{"compound": "In₂Al", "space_group": "C2/c", "system": "(001) face, slab thickness = 13.3 Å", "method": "MGGAC", "electron work function [eV]": 4.09}
{"compound": "Co₅Pd₂Ni", "space_group": "R3m", "method": "EAM (force field)", "K0 [GPa]": 171}
{"compound": "ordered Ga₀.₇₅Al₀.₂₅P₀.₂₅As₀.₇₅", "space_group": "P3m1", "system": "(112̄0) face, slab thickness = 5.9 Å", "method": "PET-OMAD-S (machine-learned potential)", "surface formation energy [J m⁻²]": 0.68}
{"compound": "r-TiAl₂", "system": "point defect Mn_Al (next to 6 Al and 6 Ti), Mn doping level: 6.25%", "method": "PBEsol", "DOS near EF (about ±0.4 eV) [states/eV per atom]": 0.542, "near-EF spin polarization [%]": -6.90, "net magnetic moment of the simulation cell (spin only) [μB]": 1.836, "maximum local spin moment [μB]": 2.261}
{"compound": "HfVAu₄", "space_group": "P4/mmm", "system": "(110) face, slab thickness = 4.9 Å", "method": "PBEsol", "surface formation energy [J m⁻²]": 1.28}
{"compound": "ordered VW₀.₅Mo₀.₅S₄", "space_group": "P6̄m2", "method": "HSE03", "maximum local spin moment [μB]": 1.081}
{"compound": "CaPd₄P₂", "space_group": "P4₂/mnm", "method": "MACE-MPA-0 (machine-learned potential)", "remark": "without LO-TO splitting", "top zone-centre optical mode [cm^-1]": 290}
{"compound": "Cd4MgZn3O8", "space_group": "P1", "method": "mBJ", "me* [m_0]": 0.31}
{"compound": "Nb4Co5Sb5", "space_group": "I-4", "system": "neutral Co-on-Sb antisite (9-fold site), 28-atom cell", "method": "r2SCAN+rVV10", "net magnetic moment of the simulation cell (spin only) [μB]": 4, "maximum local spin moment [μB]": 2.237}
{"compound": "PbP₂O₆", "space_group": "P2₁/c", "system": "neutral point defect v_P (site 1 of 4), periodic cell with 72 atoms", "method": "TM", "net magnetic moment of the simulation cell (spin only) [μB]": 1, "maximum local spin moment [μB]": 0.442}
{"compound": "MnIr₈", "space_group": "I4/mmm", "system": "neutral point defect v_Ir (next to 11 Ir and 1 Mn), periodic cell with 27 atoms", "method": "HSE03", "DOS near EF (about ±0.4 eV) [states/eV per atom]": 0.715, "near-EF spin polarization [%]": 1.46, "maximum local spin moment [μB]": 3.905}
{"compound": "CsTiSe2", "space_group": "C2/c", "method": "HSE06", "Debye temperature ΘD from the average sound velocity [K]": 130.6}
{"compound": "MoPt₅", "system": "(010)-oriented slab, approx. thickness 12 Å, Ir instead of the outermost Pt", "method": "r2SCAN", "electron work function [eV]": 5.22}
{"compound": "Sr₂AgCu₃As₄", "space_group": "C222", "system": "point defect Li_Cu (4-fold site), substituted fraction x = 1/9", "method": "r2SCAN", "DOS near EF (about ±0.4 eV) [states/eV per atom]": 0.330}
{"compound": "Hf₃S₂SeTe₃", "space_group": "Cm", "method": "HSEsol", "DOS near EF (about ±0.4 eV) [states/eV per atom]": 0.088}
{"compound": "SrYBS₄", "space_group": "P2₁/m", "system": "neutral point defect v_S (site 2 of 3), periodic cell with 28 atoms", "method": "HSE06", "calculated gap between the highest occupied and lowest unoccupied levels [eV]": 1.365}
{"compound": "L12 Ni₃Sn", "method": "LDA", "DOS near EF (about ±0.4 eV) [states/eV per atom]": 0.800}
{"compound": "Sc₅C", "space_group": "R3̄m", "system": "point defect B_C, substituted fraction x = 1/4", "method": "r2SCAN+D3(BJ)-ATM", "substitutional energy [eV]": 1.79}
{"compound": "Ni₇Si", "space_group": "Fm3̄m", "system": "neutral point defect v_Si, periodic cell with 32 atoms", "method": "r2SCAN+rVV10", "remark": "doubtful", "net magnetic moment of the simulation cell (spin only) [μB]": 16.15}
{"compound": "In2MnZr2S6", "space_group": "C2/m", "system": "(010) surface, 10.9 Å film", "method": "SevenNet-0 (machine-learned potential)", "remark": "not the ground state", "surface formation energy [J m⁻²]": 0.57}
{"compound": "Pt2FeNi2Si2", "space_group": "C2/m", "method": "SevenNet-0 (machine-learned potential)", "cell volume per atom [Å³ per atom]": 12.8}
{"compound": "Y2Sc3InN6", "space_group": "P2/m", "system": "neutral N vacancy (next to 1 In, 3 Sc and 2 Y), 24-atom cell, from the pure elements", "method": "HSE06", "remark": "doubtful: it includes the strain energy of another functional's geometry", "formation energy [eV]": 3.10}
{"compound": "ScGeTe", "system": "(100) film, about 10 Å thick (on the ordered crystal's own axes), with Se for the outermost Te", "method": "HSE06", "electron work function [eV]": 4.12}
{"compound": "TlCdInBr₆", "space_group": "P312", "method": "PET-OMAD-S (machine-learned potential)", "lowest optical-branch frequency at the BZ center (negative for an imaginary mode) [cm^-1]": 21.32}
{"compound": "alpha-TiAu", "system": "point defect Pt_Ti, substituted fraction x = 1/16", "method": "HSE06", "substitutional energy [eV]": 0.29}
{"compound": "Sc₄SbS₄", "space_group": "C2/m", "method": "HSE06", "cell volume per atom [Å³ per atom]": 21.6}
{"compound": "Sc₆CN₂", "space_group": "C2/m", "system": "(100) face, slab thickness = 20.6 Å", "method": "r2SCAN", "mean nearest-neighbour distance [Å]": 2.217, "slab thickness d between the centres of the outermost atoms [Å]": 18.47, "shortest interatomic contact [Å]": 2.164}
{"compound": "Zr₄AsSe₅", "space_group": "C2/m", "method": "r2SCAN", "DOS near EF (about ±0.4 eV) [states/eV per atom]": 0.378}
{"compound": "ordered ZnSn₀.₅Ge₀.₅As₂", "space_group": "I4̄", "system": "(100) face, slab thickness = 5.7 Å", "method": "HSEsol", "CBM depth below vacuum [eV]": 4.74}
{"compound": "Ti₂PdSi₂", "space_group": "P4/mbm", "system": "(100) face, slab thickness = 6.2 Å", "method": "optB88-vdW", "remark": "doubtful: it includes the strain energy of another functional's geometry", "surface formation energy [J m⁻²]": 2.10}
{"compound": "ordered Cd₀.₆Zn₀.₄S₀.₆Te₀.₄", "space_group": "I4̄m2", "system": "(100) face, slab thickness = 4.2 Å", "method": "HSE06", "surface formation energy [J m⁻²]": 0.24}
{"compound": "ZrMoCr2C2", "space_group": "P4mm", "method": "r2SCAN+rVV10", "cell volume per atom [Å³ per atom]": 11.7}